Calculated properties

ZrGeTe in P4/nmm by r2SCAN with spin–orbit coupling (remark: The undoped crystal's own electrons and holes change the coefficient by 10 μV/K or more up to 10²¹ per cm³ at 300 K, up to 10²¹ at 600 K and up to 10²¹ at 900 K, and the second set's often at heavier doping and lower temperature too. Those values, of which some even have their sign reversed, hang on the overlap, and on giving electrons and holes the same relaxation time. r2SCAN can close a real gap. HSE06 gives these bands no gap) → Seebeck coefficient at zero doping and 300 K with 1/τ(E) ∝ DOS(E) 8 μV K⁻¹
AlRh5Mg2B2 in P4/mbm by r2SCAN with spin–orbit coupling (remark: The undoped crystal's own electrons and holes change the coefficient by 10 μV/K or more up to 10²¹ per cm³ at 300 K, up to 10²¹ at 600 K and up to 10²¹ at 900 K, and the second set's often at heavier doping and lower temperature too. Those values hang on the overlap, and on giving electrons and holes the same relaxation time. r2SCAN can close a real gap) → Seebeck coefficient at zero doping and 300 K with 1/τ(E) ∝ DOS(E) 6 μV K⁻¹
Ca2SrPN in P4/mmm by HSE06 with spin–orbit coupling → Seebeck coefficient at zero doping and 600 K with 1/τ(E) ∝ DOS(E) -350 μV K⁻¹, Seebeck coefficient at zero doping and 900 K with 1/τ(E) ∝ DOS(E) -321 μV K⁻¹
MgCaBaSb2 in Cmc2_1 by r2SCAN with spin–orbit coupling (remark: The undoped crystal's own electrons and holes change the coefficient by 10 μV/K or more up to 10¹⁸ per cm³ at 600 K and up to 10¹⁹ at 900 K, and the second set's often at heavier doping and lower temperature too. Those values hang on the gap, and on giving electrons and holes the same relaxation time. r2SCAN usually makes a gap too narrow. HSE06 gives these bands a gap of 0.63 eV) → Seebeck coefficient at zero doping and 300 K with 1/τ(E) ∝ DOS(E) 70 μV K⁻¹, Seebeck coefficient at zero doping and 600 K with 1/τ(E) ∝ DOS(E) -18 μV K⁻¹, Seebeck coefficient at zero doping and 900 K with 1/τ(E) ∝ DOS(E) -51 μV K⁻¹
beta-mercury sulfide in F-43m by HSE06 with spin–orbit coupling → Seebeck coefficient at zero doping and 300 K with 1/τ(E) ∝ DOS(E) -541 μV K⁻¹, Seebeck coefficient at zero doping and 600 K with 1/τ(E) ∝ DOS(E) -237 μV K⁻¹, Seebeck coefficient at zero doping and 900 K with 1/τ(E) ∝ DOS(E) -149 μV K⁻¹
orthorhombic Sb2Se3 in Pnma by HSE06 with spin–orbit coupling → Seebeck coefficient at zero doping and 600 K with 1/τ(E) ∝ DOS(E) -878 μV K⁻¹
Y4N2Se2S in C2/m by r2SCAN with spin–orbit coupling → Seebeck coefficient at zero doping and 900 K with 1/τ(E) ∝ DOS(E) -82 μV K⁻¹
BaTeS3 in Pnma by r2SCAN with spin–orbit coupling → Seebeck coefficient at zero doping and 900 K with 1/τ(E) ∝ DOS(E) -355 μV K⁻¹
Bi4Mg5Ca in P-3m1 by HSE06 with spin–orbit coupling → Seebeck coefficient at zero doping and 600 K with 1/τ(E) ∝ DOS(E) 7 μV K⁻¹, Seebeck coefficient at zero doping and 900 K with 1/τ(E) ∝ DOS(E) -13 μV K⁻¹
Sn2Pd2NbY in Pmn2_1 by r2SCAN with spin–orbit coupling (remark: The undoped crystal's own electrons and holes change the coefficient by 10 μV/K or more up to 10¹⁹ per cm³ at 600 K and up to 10²⁰ at 900 K, and the second set's often at heavier doping and lower temperature too. Those values, of which some even have their sign reversed, hang on the gap, and on giving electrons and holes the same relaxation time. HSE06 gives these bands a gap of 0.54 eV) → Seebeck coefficient at zero doping and 300 K with 1/τ(E) ∝ DOS(E) -191 μV K⁻¹
Zn2InGaO5 in P63/mmc by r2SCAN with spin–orbit coupling → Seebeck coefficient at zero doping and 900 K with 1/τ(E) ∝ DOS(E) -961 μV K⁻¹
Pr2Ti2O5S2 in I4/mmm by HSE06 → Seebeck coefficient at zero doping and 900 K with 1/τ(E) ∝ DOS(E) -38 μV K⁻¹
GeSi2S6 in C2/c by r2SCAN with spin–orbit coupling → Seebeck coefficient at zero doping and 900 K with 1/τ(E) ∝ DOS(E) -665 μV K⁻¹
C8H16Au2N8Zn in C2/m by r2SCAN with spin–orbit coupling → Seebeck coefficient at zero doping and 900 K with 1/τ(E) ∝ DOS(E) -29 μV K⁻¹
TlHoSe2 in R-3m by HSE06 → Seebeck coefficient at zero doping and 900 K with 1/τ(E) ∝ DOS(E) 912 μV K⁻¹
Bi3SbTe6 in R-3m by r2SCAN with spin–orbit coupling (remark: The undoped crystal's own electrons and holes change the coefficient by 10 μV/K or more up to 10¹⁹ per cm³ at 300 K, up to 10²⁰ at 600 K and up to 10²⁰ at 900 K, and the second set's often at heavier doping and lower temperature too. Those values hang on the gap, and on giving electrons and holes the same relaxation time. r2SCAN usually makes a gap too narrow. HSE06 gives these bands a gap of 0.12 eV) → Seebeck coefficient at zero doping and 300 K with 1/τ(E) ∝ DOS(E) -35 μV K⁻¹
TlAu3Rb2 in Pmma by r2SCAN with spin–orbit coupling (remark: The undoped crystal's own electrons and holes change the coefficient by 10 μV/K or more up to 10²⁰ per cm³ at 300 K, up to 10²⁰ at 600 K and up to 10²¹ at 900 K, and the second set's often at heavier doping and lower temperature too. Those values, of which some even have their sign reversed, hang on the overlap, and on giving electrons and holes the same relaxation time. r2SCAN can close a real gap. HSE06 gives these bands no gap) → Seebeck coefficient at zero doping and 300 K with 1/τ(E) ∝ DOS(E) 0 μV K⁻¹, Seebeck coefficient at zero doping and 600 K with 1/τ(E) ∝ DOS(E) -8 μV K⁻¹
Al3CuAs2Se2 in P-4m2 by r2SCAN with spin–orbit coupling (remark: The undoped crystal's own electrons and holes change the coefficient by 10 μV/K or more up to 10¹⁸ per cm³ at 900 K, and the second set's often at heavier doping and lower temperature too. Those values hang on the gap, and on giving electrons and holes the same relaxation time. r2SCAN usually makes a gap too narrow. HSE06 gives these bands a gap of 1.97 eV) → Seebeck coefficient at zero doping and 600 K with 1/τ(E) ∝ DOS(E) -1061 μV K⁻¹
NiFeTi2Sb2 in R3m by HSE06 with spin–orbit coupling → Seebeck coefficient at zero doping and 900 K with 1/τ(E) ∝ DOS(E) 473 μV K⁻¹
laitakarite (Bi4Se3) by HSE06 with spin–orbit coupling → Seebeck coefficient at zero doping and 900 K with 1/τ(E) ∝ DOS(E) 9 μV K⁻¹
AgMnO4 in P21/c by r2SCAN with spin–orbit coupling (remark: The undoped crystal's own electrons and holes change the coefficient by 10 μV/K or more up to 10¹⁸ per cm³ at 600 K and up to 10²⁰ at 900 K, and the second set's often at heavier doping and lower temperature too. Those values hang on the gap, and on giving electrons and holes the same relaxation time. r2SCAN usually makes a gap too narrow. HSE06 gives these bands a gap of 1.41 eV) → Seebeck coefficient at zero doping and 300 K with 1/τ(E) ∝ DOS(E) 322 μV K⁻¹
CsGa7 in R-3m by r2SCAN with spin–orbit coupling (remark: The undoped crystal's own electrons and holes change the coefficient by 10 μV/K or more up to 10²⁰ per cm³ at 300 K, up to 10²⁰ at 600 K and up to 10²⁰ at 900 K, and the second set's often at heavier doping and lower temperature too. Those values, of which some even have their sign reversed, hang on the overlap, and on giving electrons and holes the same relaxation time. r2SCAN can close a real gap. HSE06 gives these bands no gap) → Seebeck coefficient at zero doping and 300 K with 1/τ(E) ∝ DOS(E) 38 μV K⁻¹
BiBa4SbO in I4mm by HSE06 with spin–orbit coupling → Seebeck coefficient at zero doping and 300 K with 1/τ(E) ∝ DOS(E) -221 μV K⁻¹
Cd2BaLi2Ge2 in R-3m by HSE06 with spin–orbit coupling → Seebeck coefficient at zero doping and 600 K with 1/τ(E) ∝ DOS(E) -19 μV K⁻¹
Cu2GeO3 in Cc by HSE06 with spin–orbit coupling → Seebeck coefficient at zero doping and 900 K with 1/τ(E) ∝ DOS(E) -857 μV K⁻¹
In2CaP2 in P6_3/mmc by HSE06 with spin–orbit coupling → Seebeck coefficient at zero doping and 600 K with 1/τ(E) ∝ DOS(E) 518 μV K⁻¹, Seebeck coefficient at zero doping and 900 K with 1/τ(E) ∝ DOS(E) 431 μV K⁻¹
MgHg4S5 in I-4m2 by HSE06 with spin–orbit coupling → Seebeck coefficient at zero doping and 600 K with 1/τ(E) ∝ DOS(E) -767 μV K⁻¹, Seebeck coefficient at zero doping and 900 K with 1/τ(E) ∝ DOS(E) -500 μV K⁻¹
BaTeSe in Imm2 by HSE06 with spin–orbit coupling → Seebeck coefficient at zero doping and 300 K with 1/τ(E) ∝ DOS(E) -10 μV K⁻¹
Ba2Ca2Sb2S in I4/mmm by r2SCAN with spin–orbit coupling (remark: The undoped crystal's own electrons and holes change the coefficient by 10 μV/K or more up to 10¹⁸ per cm³ at 900 K, and the second set's often at heavier doping and lower temperature too. Those values hang on the gap, and on giving electrons and holes the same relaxation time. r2SCAN usually makes a gap too narrow. HSE06 gives these bands a gap of 0.88 eV) → Seebeck coefficient at zero doping and 300 K with 1/τ(E) ∝ DOS(E) -480 μV K⁻¹
Al2Mg2Te2Se3 in P-3m1 by r2SCAN with spin–orbit coupling → Seebeck coefficient at zero doping and 900 K with 1/τ(E) ∝ DOS(E) -961 μV K⁻¹
Cr2ThB6 in Immm by HSE06 with spin–orbit coupling → Seebeck coefficient at zero doping and 300 K with 1/τ(E) ∝ DOS(E) 4 μV K⁻¹, Seebeck coefficient at zero doping and 600 K with 1/τ(E) ∝ DOS(E) 3 μV K⁻¹, Seebeck coefficient at zero doping and 900 K with 1/τ(E) ∝ DOS(E) 0 μV K⁻¹
Bi2Ba3O6 in I4/mmm by r2SCAN with spin–orbit coupling (remark: The undoped crystal's own electrons and holes change the coefficient by 10 μV/K or more up to 10¹⁸ per cm³ at 600 K and up to 10¹⁹ at 900 K, and the second set's often at heavier doping and lower temperature too. Those values hang on the gap, and on giving electrons and holes the same relaxation time. r2SCAN usually makes a gap too narrow. HSE06 gives these bands a gap of 1.00 eV) → Seebeck coefficient at zero doping and 300 K with 1/τ(E) ∝ DOS(E) 1067 μV K⁻¹